## N1 Sc2 (R3̄m, No. 166)
r²SCAN results
lowest principal value of ρe-ph at 300 K from r2SCAN with any correction for spin-orbit interaction: 24.06 μΩ·cm

## CuHg2GaSe4 (I-4), temperature: 300
Boltzmann equation in r²SCAN+rVV10 results
remark: without scattering by electrons
average κ_lat (r2SCAN+vdW, 300 K): 0.76 W/m·K
κ_lat along the lowest-conductivity axis (T = 300 K, BTE, r²SCAN): 0.75 W/m·K
max/min LTC anisotropy at 300 K (DFT-r2SCAN + BTE): 1.06

## ordered GaSb₀.₁₂₅As₀.₈₇₅ (P4̄2m, No. 111)
r²SCAN+rVV10 results
mass per unit volume: 5.39 g/cm³
E_compound − E_competing phases: 14 meV per atom
E_coh per atom: 3.43 eV per atom

## Ga1 La1 Mg1 O4 (Pnma, No. 62)
r²SCAN results
volume: 13.8 A^3/atom

## Cr4 Ge1 S8 (F4̄3m, No. 216), temperature: 300, mass of: Ge, mass: 28.1
Boltzmann equation in r²SCAN, with Ge's mass set to 28.1 results
remark: without scattering by spins
average lattice thermal conductivity at 300 K (BTE, r2SCAN) with the atomic mass of one element changed: 12.71 W/m·K
phonon thermal conductivity κph in the highest-κ direction at 300 K, from the Boltzmann equation with r2SCAN and a modified mass for one element: 12.71 W/m·K
lattice thermal conductivity along the least conductive direction at 300 K (BTE, r2SCAN, one element's atomic mass modified): 12.71 W/m·K
ratio of κph along the most conductive direction to that along the least conductive at 300 K with one element assigned a different mass (Boltzmann transport, r²SCAN meta-GGA): 1.00
isotopically pure average lattice thermal conductivity at 300 K (r2SCAN, BTE, one element's mass changed): 12.82 W/m·K
κL along a at 300 K (BTE, r2SCAN, one element's mass modified): 12.71 W/m·K

## Nb1 O4 Tl3 (Imm2, No. 44)
r²SCANh results
volume: 21.4 A^3/atom

## B2 Ir3(100) surface (Fdd2, No. 43)
r²SCAN results
surface energy γ: 1.97 J/m^2

## Mg2ZnAs2 (P3m1)
strained cells' levels (r²SCAN, without spin-orbit coupling) results
electron deformation potential: 2.2 eV

## La2 Sb4 Zn1 (P4̄m2, No. 115)
r²SCAN+rVV10 results
E_f: -0.95 eV per atom

## Ag2 Ca1 Rb1 Te4 (I4mm, No. 107)
r²SCAN results
E_f: -0.77 eV per atom

## CrB-type HfAl(112) surface
r²SCAN results
work function Φ: 4.01 eV

## Fe6 Ga1 (C2/m, No. 12)
r²SCAN results
E_f: -0.07 eV per atom

## kesterite Cu₂MgSnSe₄
HSE06 results
calculated Eg: 1.10 eV

## La2Pd4Cu3 (Cmce), (110) surface
r²SCAN results
surface energy γ: 1.26 J/m^2

## O1 Te1 Zr1 (P4/nmm, No. 129)
r²SCAN's bands fitted to HSE06's (with spin-orbit coupling) results
Eg of the adopted band structure in HSE06 with spin-orbit interaction: 1.03 eV

## β-Bi₂Ti₄O₁₁
HSE06, of the electrons alone, at long wavelengths results
birefringence: 0.166
index of refraction (n): 2.356

## Ag2 Cd1 S1 Se3 Si1 (Pc, No. 7)
r²SCAN results
magnetization M: 0.00 μ_B/atom

## Sr2Fe3O8 (P-1)
r²SCAN results
largest site-resolved magnetic moment: 3.05 μB
magnetic polarization J: 0.00 T

## ordered InAs₀.₂₅P₀.₇₅ (Amm2, No. 38)
r²SCAN, quasi-harmonic to first order results
mean linear thermal expansion coefficient at 300 K from r2SCAN: 5.1 ppm/°C
average linear thermal expansion coefficient from 300 to 1000 K calculated with r2SCAN: 5.7 ppm/°C
average Grüneisen parameter at 300 K (r2SCAN): 0.69
(∂P/∂T)_V at 300 K (r2SCAN): 0.98 MPa/K

## Cu2 Ge4 La3 (P6̄2m, No. 189)
r²SCAN results
shear modulus G: 59 GPa
elastic modulus (E): 143 GPa

## Cl5 Co1 Rb2 (P4/mmm, No. 123)
r²SCAN+U results
E_f: -1.52 eV per atom

## chalcopyrite BeGeAs₂, temperature: 300, mass of: Be, mass: 65.4
Boltzmann equation in the hybrid HSE06, with Be's mass set to 65.4 results
orientationally averaged κph at T = 300 K from the BTE with HSE06 force constants and an artificial mass for one element: 40.74 W/m·K
maximum directional κ_lat at T = 300 K from the phonon BTE with HSE06 force constants and an artificial mass for one element: 41.05 W/m·K
smallest principal value of the HSE06 BTE lattice thermal conductivity tensor at 300 K with the mass of one element artificially altered: 40.13 W/m·K
κph along the most conductive direction divided by κph along the least conductive at 300 K (Peierls–Boltzmann equation, HSE06, one element's mass artificially changed): 1.02
HSE06-BTE mean phonon thermal conductivity κph at 300 K with no isotope disorder and the mass of one element substituted: 41.85 W/m·K
average fractional linewidth Γ/ω at T = 300 K from the HSE06 phonon BTE with a fictitious mass for one atomic species: 0.34 %

## Ca3Ag3SiP2 (P-62m)
r²SCAN results
calculated Eg: 0.00 eV

## Rh3 Y7 (P6₃mc, No. 186)
r²SCAN results
mass per unit volume: 5.94 g/cm³
E_compound − E_competing phases: 6 meV per atom
E_coh per atom: 5.12 eV per atom
density of states at the Fermi energy: 0.62 per eV per atom